Simulation summary

compound & case & theory & result \\
\hline
bare Cu(111) & surface Cu atom (bonded to 9 Cu, and to I of the adsorbate; level with the adsorbate-free surface's top heavy atom; one of 5 alike) beside intact adsorbed HfI4, coverage 1.14 per nm² & r²SCAN on r²SCAN+rVV10 geometries & Bader charge of Cu (ground state) 0.02 e; Bader charge of Cu (with the core hole, counting its charge) 0.52 e \\
one Cu adatom on 6% biaxially tensile-strained free-standing monolayer 1H-MoS$_{2}$ with two S vacancies, one on each face, as near as they can be & at the relaxed adatom position & r²SCAN+rVV10 & Bader charge of Cu -0.09 e; Hirshfeld moment of Cu 0.06 μB; net spin moment 1 μB; shortest Cu-Mo distance 2.57 Å \\